According to mTASK, CoO₂Pd delafossite has a N(E) within ~0.2 eV of E_F of 0.112 states/eV per atom.
At the HSE06 level, CuInPd (C2/m) (constrained to the PtPdIn lattice) shows a N(E) within ~0.2 eV of E_F of 0.317 states/eV per atom.
According to TASK, Ga₂GeTe₄ (C2/m) (constrained to the Sc₂GeTe₄ lattice) has a N(E) within ~0.2 eV of E_F of 0.271 states/eV per atom.
At the r2SCAN level, Al₂CuMo (Pmmm) (constrained to the MoPt₂Cu lattice) shows a N(E) within ~0.2 eV of E_F of 0.569 states/eV per atom, a Fermi-surface average of v_F of 4.767 10⁵ m/s, a Drude ħω_p (rms average over x, y and z) of 5.618 eV and an orientation-averaged ρλ product of 9.410 10⁻¹⁶ Ω m².
According to vdW-DF-C09, CuNiSb2 (P-3m1) has a N(E) within ~0.2 eV of E_F of 0.389 states/eV per atom and a Fermi-surface average of v_F of 7.234 10⁵ m/s.
At the PBEsol level, CuRu₄Ta₃ (Pmmm) (uniaxial strain ε = +1.5% along [001]) shows a N(E) within ~0.2 eV of E_F of 0.358 states/eV per atom, a total energy per atom referenced to zero strain of 2.273 meV atom⁻¹ and a uniaxial normal stress (compression negative) of 3.398 GPa.
At the LDA level, NiOZr₃ (Cmcm) ((010) plane strained biaxially by +1.5%, remaining dimensions unchanged) shows a N(E) within ~0.2 eV of E_F of 0.704 states/eV per atom.
According to revTPSS, BaCuGa₂ (R3̄m) has a N(E) within ~0.2 eV of E_F of 0.741 states/eV per atom and a Fermi-surface average of v_F of 4.617 10⁵ m/s.